Computed values

- Be2SnSiAs4 (I-4): DFT-HSE06 lattice constant a 5.465 Å, lattice constant c 10.96 Å, density 4.716 g/cm³, mean distance to the nearest neighbour 2.313 Å, mean distance from Be to its 4 nearest neighbours 2.269 Å
- ordered AlP0.75As0.25 (#115), -1.6% uniaxial strain along [100]: GFN1-xTB (tight binding) energy relative to the unstrained cell 1.707 meV/atom, uniaxial stress, positive in tension -1.616 GPa
- Ta2TiNi6Al3 (#71): DFT-r2SCAN mean distance from Ta to its 8 nearest neighbours 2.559 Å
- CaCoMnGe2 (I-4m2): DFT (LDA) (remark: doubtful: it includes the strain energy of another functional's geometry) energy of formation -0.4 eV per atom
- LaNiO4 (#2): DFT-HSE06 lowest optical phonon at the zone centre (negative if imaginary) 94.06 cm⁻¹
- ScAuZnAl (F-43m): DFT-r2SCAN volume 17 Å³ per atom
- V2AuCu (P4/mmm): DFT-r2SCAN density of states within about 0.2 eV of the Fermi level 1.029 states/eV per atom, mean Fermi velocity 3.160 10⁵ m/s, Drude plasma energy (mean over directions) 5.111 eV, Drude plasma energy (in the basal plane) 5.527 eV, Drude plasma energy (along c) 4.155 eV, resistivity times mean free path, ρλ (mean over directions) 7.501 10⁻¹⁶ Ω m²
- RbTlI2 (R3m): DFT-HSE06 calculated band gap 3.7 eV
- MgCu2SiTe3Se (#8): MS0 hole mass (harmonic mean over directions) 0.308 m_e
- TaCuAl (P4/nmm): DFT-r2SCAN density of states within about 0.2 eV of the Fermi level 0.495 states/eV per atom, Drude plasma energy (mean over directions) 4.625 eV, Drude plasma energy (in the basal plane) 5.236 eV, Drude plasma energy (along c) 3.060 eV, resistivity times mean free path, ρλ (mean over directions) 12.17 10⁻¹⁶ Ω m², resistivity times mean free path, ρλ (in the basal plane) 9.640 10⁻¹⁶ Ω m²
- Ge2SiC (#115), at 12 GPa: TPSS volume 15 Å³ per atom
- KZrAsO5 (#15): DFT (LDA) (remark: doubtful: it includes the strain energy of another functional's geometry) energy of formation -2.6 eV per atom
- C (Fd-3m), -3% biaxial strain in the (110) plane: HSEsol calculated band gap 4.7 eV [lab value: unstrained C (diamond, Fd-3m): band gap = 5.48 eV (0 K)]
- RuPt (#221): rev-vdW-DF2 volume 15 Å³ per atom
- TaMo6 (R-3m), -1% biaxial strain in the (0001) plane: DFT-PBEsol lowest optical phonon at the zone centre (negative if imaginary) 156.6 cm⁻¹
- MgCd3SeTe3 (#25): vdW-DF-cx mean electron mass 0.08 electron masses
- CsKSb2SSe3 (#1), -0.75% biaxial strain in the (001) plane: SevenNet-0 (machine-learned potential) volume 39 Å³ per atom
- NaLiZnS2 (#156): DFT-PBEsol density 2.954 g/cm³, mean distance to the nearest neighbour 2.429 Å, mean distance from S to its 4 nearest neighbours 2.383 Å [lab value: NaLiZnS2 (P-3m1): density = 2.885 g/cm³ (calculated from X-ray cell)]
- Fe2GeS4 (#121): DFT-PBEsol density of states within about 0.2 eV of the Fermi level 0.707 states/eV per atom, largest spin moment on one atom 2.443 μB [lab value: Fe2GeS4 (phase not stated): ordered moment = 3.6 μB (for Fe, 4.2 K, Fe II site)]
- CaIrPtSi2 (I-4m2): DFT-HSE06 calculated band gap 0.0 eV
- LaLuCo2Si2 (#74): DFT-HSE06 (remark: doubtful) calculated band gap 0.3 eV
- GaAl2As3 (#119), -1.2% biaxial strain in the (110) plane: DFT-PBEsol energy relative to the unstrained cell 2.384 meV/atom, mean in-plane stress, positive in tension -1.370 GPa
- Cd2GaAl2 (#10): mBEEF density of states within about 0.2 eV of the Fermi level 0.380 states/eV per atom
- VTaCSe2 (#156), +0.75% biaxial strain in the (11-20) plane: r2SCAN+D3(BJ) density of states within about 0.2 eV of the Fermi level 0.223 states/eV per atom, energy relative to the unstrained cell 0.999 meV/atom, mean in-plane stress, positive in tension 1.310 GPa